Simulation summary

Q: What does HSE give for substitutional lanthanum on the hafnium site neighboring substitutional tungsten on the hafnium site in monoclinic HfO₂ (charge +2, spin 1/2, about C1 symmetry, nucleus: Hf with 7 O at 2.00 to 2.57 Å, 2.19 Å from the atom with the most spin) (remark: the isotropic part lacks core polarization)?
A: The Hf-177 isotropic HFCC is -26.4 MHz and the ¹⁷⁷Hf dipolar HFC A_dip (A∥ = A_iso + 2A_dip) is 0.93 MHz.

Task: estimate the r2SCAN ΔSCF result for substitutional scandium on the aluminum site neighboring substitutional silicon on the aluminum site in wurtzite AlN (P6₃mc) (charge -1, atom: Si with 3 N at 1.78 to 1.83 Å, 1 Al at 2.56 Å and 1 Sc at 2.59 Å, part of the defect) (remark: such values missed their lab check; the frozen core may make Si's shifts 10 to 20% too large).
Answer: ΔEB(Si 2p) relative to Si_Al (q = +1) -2.65 eV, initial-state Si 2p binding-energy shift with respect to the Si_Al defect with charge +1 -2.15 eV and final-state screening term in ΔEB(Si 2p) relative to Si_Al(q = +1) -0.50 eV

Task: estimate the G0W0@ωB97X-D3(BJ)//ωB97X-D3(BJ) result for gaseous Fe(CO)3(NH3) (name: amminetricarbonyliron) (remark: not checked against measurements).
Answer: IE of occupied level 7, numbered from the top with degenerate levels merged 13.6 eV, IE of occupied level 8, numbered from the top with degenerate levels merged 13.7 eV, IE of occupied level 9, numbered from the top with degenerate levels merged 13.9 eV, IE of occupied level 10, numbered from the top with degenerate levels merged 14.8 eV, IE of occupied level 11, numbered from the top with degenerate levels merged 15.1 eV and IE of occupied level 12, numbered from the top with degenerate levels merged 15.5 eV

Task: estimate the PBEsol ΔSCF on HSE06 geometries result for an Al atom (bonded to 3 N at 1.88 to 1.90 Å; 1.9 Å from the defect's centre; 3.6 Å into the Al0.25Ga0.75N from the interface at the N face (000-1) of GaN) at an N vacancy (charge 0; spin moment 1 μB; 4.1 Å into the Al0.25Ga0.75N from the interface at the N face (000-1) of GaN) in a stack of pseudomorphic Al0.25Ga0.75N on GaN(0001) (remark: atoms' shifts narrowly missed their lab check; one small model of the interface; the alloy is an ordered stand-in; includes a move of the unpaired electrons, which photoemission may not show; the frozen core made Al's shifts 12% off in test molecules).
Answer: final-state component of the Al 2p CLS vs. the same atom in the defect-free cell -0.60 eV

Task: estimate the r²SCAN result for an unsupported 2.98-nm-thick nanosheet with (100) faces, made of zirconium nitride (ZrN) (Fm3̄m) (13 atomic layers).
Answer: N(EF) 0.315 states/(eV atom)

Task: estimate the HSE result for substitutional magnesium on the aluminum site neighboring a missing oxygen atom in theta-Al₂O₃ (C2/m) (in its lowest form at each charge) (remark: not checked against measurements).
Answer: E_f(strained) − E_f(unstrained) for q = -1 at EF = E_VBM, hydrostatic ΔV/V0 = -1.5% 46 meV, E_f(strained) − E_f(unstrained) for q = -1 at EF = E_VBM, hydrostatic ΔV/V0 = +1.5% -53 meV, formation enthalpy change of the defect in charge state -1 with -2% equibiaxial strain in the (001) plane, Fermi energy at the valence-band edge 41 meV, formation enthalpy change of the defect in charge state -1 with +2% equibiaxial strain in the (001) plane, Fermi energy at the valence-band edge -90 meV, change in defect formation energy at -1% strain under uniaxial stress along [100], charge state -1, Fermi level at the VBM 23 meV and change in defect formation energy at +1% strain under uniaxial stress along [100], charge state -1, Fermi level at the VBM -26 meV

Q: What does r²SCAN give for substitutional tin on the palladium site in palladium silicide (Pd₂Si) (P6̄2m) (the lowest of the inequivalent sites) (remark: not checked against measurements)?
A: The solution energy of Sn relative to bulk Sn and bulk Pd is 1.40 eV.

Q: What does transition-state theory on r2SCAN+rVV10 give for a single Mg adatom on Al(110) (remark: this method missed its lab check on barriers)?
A: The k_hop,2 per path, second-easiest direction (T = 25 °C) is 0.96 s⁻¹, the k_hop,2 per path, second-easiest direction (T = 100 °C) is 350 s⁻¹, the k_hop,2 per path, second-easiest direction (T = 250 °C) is 280000 s⁻¹ and the k_hop,2 per path, second-easiest direction (T = 400 °C) is 1.2e+07 s⁻¹.